DFT results

When the (001) surface of SrMgGe3 (space group Cmcm) (8.1 Å film) is calculated with r2SCAN+rVV10, the work function is 4.02 eV.

When the (1 0 0) Ni₂PtMo surface (space group No. 119) (3.6 Å film) is calculated with PBEsol, the work function is 5.18 eV.

We ran PBEsol on the (1 1 0) MnTa₄ surface (space group No. 87) (5.1 Å film) and found that its work function is 4.25 eV.

When the (101̄1) Co₆TaSi₆ surface (space group No. 191) (10.9 Å film) is calculated with HISS, the work function is 5.16 eV.

We ran PBEsol on a (110)-oriented slab of Al₃Pt₂Rh (about 8 Å thick, with Ti for the outermost Al) and found that its work function is 4.41 eV.

When the (1 0 0) Nb₇Ta surface (space group No. 139) (6.9 Å film) is calculated with r2SCAN, the work function is 4.69 eV.

When the (001) surface of La2IrRhB2N2 (space group P-4m2) (15.0 Å film) is calculated with optB88-vdW, the work function is 2.38 eV.

When the (1 1 0) AgCoZr₄ surface (space group No. 123) (6.8 Å film) is calculated with PBEsol, the work function is 3.76 eV.

We ran r2SCAN on the (1 0 0) AlCuAg surface (space group No. 107) (7.8 Å film) and found that its work function is 4.11 eV.

We ran HSE06 on the (1 0 1) ThAsS surface (space group No. 129) (10.7 Å film) and found that its work function is 3.92 eV.

When a (001)-oriented slab of Ru₆Ti₅As (about 13 Å thick (on the ordered crystal's own axes), with Hf for the outermost Ti) is calculated with HSE06, the work function is 4.42 eV.

When the (112̄0) Mo₂V₃ surface (space group No. 166) (8.5 Å film) is calculated with r2SCAN+SOC, the work function is 4.66 eV.

We ran HSE06 on a (0001)-oriented slab of Sn₃Cu₂ (about 13 Å thick, with Sb for the outermost Sn) (remark: doubtful) and found that its work function is 4.75 eV.

When the (100) surface of W2Mo8Cr (space group C2/m) (22.9 Å film) is calculated with r2SCAN, the work function is 4.26 eV.

We ran HSE06 on the (1 0 1) Mn₅MoV₄ surface (space group No. 123) (11.2 Å film) and found that its work function is 3.81 eV.

When the (1 1 0) double perovskite MoYBa₂O₆ surface (11.8 Å film) is calculated with BEEF-vdW, the work function is 3.39 eV.

We ran HSE06 on a (100)-oriented slab of CoZrHfAs (about 10 Å thick (on the ordered crystal's own axes), with P for the outermost As) (remark: doubtful) and found that its work function is 4.16 eV.

We ran r2SCAN on the (0 0 1) In₅PAs₄ surface (space group No. 139) (14.0 Å film) and found that its work function is 4.69 eV.

We ran r2SCAN on the (1 1 0) RhMnTe surface (space group No. 216) (8.6 Å film) and found that its work function is 4.49 eV.

We ran BEEF-vdW on the (10-11) surface of Cu6Al (space group R-3m) (11.2 Å film) and found that its work function is 4.58 eV.

When the (101̄0) PtHf₆Se₂ surface (space group No. 189) (19.2 Å film) is calculated with PBEsol, the work function is 3.81 eV.

When the (1 1 0) CuIr₂Sc₃ surface (space group No. 123) (4.4 Å film) is calculated with BEEF-vdW, the work function is 3.72 eV.

We ran HSE06 on the (1 1 0) TaTiMg surface (space group No. 129) (4.6 Å film) and found that its work function is 3.93 eV.

We ran r2SCAN on the (101̄0) CoAuS₂ surface (space group No. 166) (5.7 Å film) and found that its work function is 5.29 eV.

We ran r2SCAN+SOC on the (112̄0) HfNbCSn surface (space group No. 186) (8.1 Å film) and found that its work function is 3.80 eV.

When the (1 1 0) IrMoZrHf surface (space group No. 216) (4.6 Å film) is calculated with r2SCAN, the work function is 4.15 eV.

We ran r2SCAN on the (101̄0) AlPt₅ surface (space group No. 189) (16.6 Å film) and found that its work function is 5.27 eV.

When the (101̄0) Al₃FeLa₃Si₂ surface (space group No. 189) (6.1 Å film) is calculated with PBEsol, the work function is 3.18 eV.

When the (1 0 0) Mg₃Si₂ surface (space group No. 96) (7.8 Å film) is calculated with PBEsol, the work function is 3.86 eV.

When the (1 0 1) FeMn₄Ti₅ surface (space group No. 123) (11.5 Å film) is calculated with PBEsol, the work function is 3.66 eV.

We ran r2SCAN on the (1 0 1) Au₃Y₂Ca surface (space group No. 123) (10.1 Å film) and found that its work function is 3.39 eV.

We ran HSE06 on the (101̄0) AlNiPdHf surface (space group No. 164) (10.8 Å film) and found that its work function is 3.82 eV.